{"formula": "FeTi4Ge3O16", "sg": "Pmmm", "xc": "r²SCAN+U", "D_calc [g/cm3]": 4.99, "signed distance to the hull of all other phases (positive above) [meV atom⁻¹]": 46, "total density of states (TDOS) at E_F [per eV per atom]": 0.09}
{"formula": "Cs3C14", "sg": "P-1, No. 2", "xc": "r²SCAN+rVV10", "D_calc [g/cm3]": 4.27, "signed distance to the hull of all other phases (positive above) [meV atom⁻¹]": 39, "atomization energy per atom [eV atom⁻¹]": 6.53, "total density of states (TDOS) at E_F [per eV per atom]": 0.29}
{"formula": "MgBe2P2", "sg": "P-3m1, No. 164", "xc": "r²SCAN+rVV10", "D_calc [g/cm3]": 2.44, "signed distance to the hull of all other phases (positive above) [meV atom⁻¹]": -89, "atomization energy per atom [eV atom⁻¹]": 3.92}
{"formula": "Ru7Nb3O20", "sg": "Cmm2, No. 35", "xc": "DFT (r2SCAN)", "D_calc [g/cm3]": 6.61, "atomization energy per atom [eV atom⁻¹]": 5.73, "total density of states (TDOS) at E_F [per eV per atom]": 0.269}
{"formula": "Be27PoS26", "sg": "R3m, No. 160", "xc": "DFT (r2SCAN)", "D_calc [g/cm3]": 2.64, "signed distance to the hull of all other phases (positive above) [meV atom⁻¹]": 98, "atomization energy per atom [eV atom⁻¹]": 4.44}
{"formula": "LiSc3O4", "sg": "I4/mmm, No. 139", "xc": "DFT (r2SCAN)", "D_calc [g/cm3]": 4.13, "signed distance to the hull of all other phases (positive above) [meV atom⁻¹]": 32, "atomization energy per atom [eV atom⁻¹]": 6.33, "total density of states (TDOS) at E_F [per eV per atom]": 0.28}
{"formula": "orthorhombic Pb3O4", "sg": "Pbam", "xc": "DFT (PBEsol)", "D_calc [g/cm3]": 8.77, "signed distance to the hull of all other phases (positive above) [meV atom⁻¹]": -16, "lab value": "Pb3O4 (P42/mbc): density = 9.1 g/cm³ (298 K)"}
{"formula": "PaNi", "sg": "Cmcm, No. 63", "xc": "DFT (r2SCAN)", "D_calc [g/cm3]": 13.17, "signed distance to the hull of all other phases (positive above) [meV atom⁻¹]": -35, "atomization energy per atom [eV atom⁻¹]": 5.84, "total density of states (TDOS) at E_F [per eV per atom]": 1.07}